Compound	Space group	Functional	Resistivity ρ_a at T = 300 K [μΩ cm]	ρ (I ∥ b) at 300 K [μΩ cm]	Resistivity parallel to c at 300 K [μΩ cm]
Y3RhZn2	Cmmm	r2SCAN	39	40	44